DFT results

compound	case	functional	remark	result
amorphous In-Ga-Zn oxide (In:Ga:Zn = 2:1:1)	Zn atom (bonded to 4 O; 2.85 Å from the defect) at interstitial H (charge +1; as a hydroxyl; nearest metals Zn at 2.2 Å, Ga at 2.4 Å, Zn at 2.4 Å, In at 2.6 Å and In at 2.8 Å)	r2SCAN meta-GGA	not checked against measurements; a learned potential made the glass; without the cell's charged background, about 0.2 eV higher per unit of positive charge; with the core hole its sign may differ	initial-state Zn 1s core-level shift (CLS) from the mean Zn binding energy in the defect-free film 0.35 eV; Zn 1s binding energy shift in the initial-state approximation, relative to the same atom without the defect 0.19 eV
reduced-density amorphous InGaZnO4 (ρ = 5.53 g cm⁻³)	Zn atom (bonded to 4 O; 3.16 Å from the defect) at interstitial H (charge -1; as a hydroxyl; nearest metals Zn at 2.5 Å, Zn at 2.5 Å, Zn at 2.7 Å, Zn at 3.2 Å and Zn at 3.6 Å)	r2SCAN meta-GGA	not checked against measurements; a learned potential made the glass; it may ionize in a larger cell; metals trap two of the electrons, and in HSE06 such forms are almost never as stable as charge +1; includes a lasting rearrangement of the glass; without the cell's charged background, about 0.2 eV higher per unit of positive charge; with the core hole its sign may differ	initial-state Zn 1s core-level shift (CLS) from the mean Zn binding energy in the defect-free film 0.26 eV; Zn 1s binding energy shift in the initial-state approximation, relative to the same atom without the defect 0.02 eV
a-InZnO (In:Zn = 2:1)	Zn atom (neighbours O at 1.92, 1.99 and 2.07 Å; H at 1.61 Å; nearest metal Zn at 2.74 Å; 1.61 Å from the defect) at interstitial H (charge -1; as H on metal; nearest metals Zn at 1.6 Å, Zn at 1.7 Å, In at 3.0 Å, Zn at 3.3 Å and In at 3.4 Å)	r2SCAN meta-GGA	not checked against measurements; a learned potential made the glass; usually not the lowest form at this charge; without the cell's charged background, about 0.2 eV higher per unit of positive charge; with the core hole its sign may differ	initial-state Zn 1s core-level shift (CLS) from the mean Zn binding energy in the defect-free film 0.53 eV; Zn 1s binding energy shift in the initial-state approximation, relative to the same atom without the defect 0.61 eV
amorphous In-Ga-Zn oxide (In:Ga:Zn = 1:1:4)	Zn atom (bonded to 4 O; 3.49 Å from the defect) at interstitial H (charge -1; as H on metal; nearest metals Ga at 1.5 Å, Ga at 2.3 Å, Zn at 2.5 Å, Zn at 3.0 Å and Ga at 3.1 Å)	r2SCAN meta-GGA	not checked against measurements; a learned potential made the glass; usually not the lowest form at this charge; without the cell's charged background, about 0.2 eV higher per unit of positive charge; with the core hole its sign may differ	initial-state Zn 1s core-level shift (CLS) from the mean Zn binding energy in the defect-free film 0.13 eV; Zn 1s binding energy shift in the initial-state approximation, relative to the same atom without the defect 0.06 eV
a-In–Ga–Zn–O with cation ratio In:Ga:Zn = 2:1:2	Zn atom (neighbours O at 1.92, 1.95, 1.99 and 2.04 Å; nearest metal Zn at 2.92 Å), non-defective cell, melt-quench realization 2	r2SCAN meta-GGA	not checked against measurements; a learned potential made the glass	initial-state Zn 1s core-level shift (CLS) from the mean Zn binding energy in the defect-free film -0.09 eV
amorphous In-Ga-Zn oxide (In:Ga:Zn = 1:3:2)	Zn atom (bonded to 5 O; 2.42 Å from the defect) at interstitial H (charge -1; as a hydroxyl; nearest metals Zn at 2.4 Å, In at 2.7 Å, Ga at 2.7 Å, Zn at 2.7 Å and In at 2.8 Å)	r2SCAN meta-GGA	not checked against measurements; a learned potential made the glass; metals trap two of the electrons, and in HSE06 such forms are almost never as stable as charge +1; includes a lasting rearrangement of the glass; without the cell's charged background, about 0.2 eV higher per unit of positive charge; with the core hole its sign may differ	initial-state Zn 1s core-level shift (CLS) from the mean Zn binding energy in the defect-free film -0.35 eV; Zn 1s binding energy shift in the initial-state approximation, relative to the same atom without the defect -0.29 eV
a-In–Ga–Zn–O with cation ratio In:Ga:Zn = 5:1:6	Zn atom (bonded to 4 O; 3.35 Å from the defect) at an O vacancy (charge 0; the missing O was bonded to 1 In, 1 Ga and 1 Zn; nearest metals Zn at 1.5 Å, Ga at 1.7 Å, In at 2.7 Å, Zn at 3.2 Å and Zn at 3.4 Å)	r2SCAN meta-GGA	not checked against measurements; a learned potential made the glass; it may ionize in a larger cell; with the core hole its sign may differ	initial-state Zn 1s core-level shift (CLS) from the mean Zn binding energy in the defect-free film -0.17 eV; Zn 1s binding energy shift in the initial-state approximation, relative to the same atom without the defect -0.29 eV
a-InZnO (In:Zn = 1:3)	Zn atom (bonded to 4 O; 3.27 Å from the defect) at interstitial H (charge -1; as a hydroxyl; nearest metals In at 2.3 Å, Zn at 2.4 Å, Zn at 2.6 Å, In at 2.7 Å and Zn at 2.7 Å)	r2SCAN meta-GGA	not checked against measurements; a learned potential made the glass; it may ionize in a larger cell; metals trap two of the electrons, and in HSE06 such forms are almost never as stable as charge +1; without the cell's charged background, about 0.2 eV higher per unit of positive charge; with the core hole its sign may differ	initial-state Zn 1s core-level shift (CLS) from the mean Zn binding energy in the defect-free film 0.12 eV; Zn 1s binding energy shift in the initial-state approximation, relative to the same atom without the defect -0.05 eV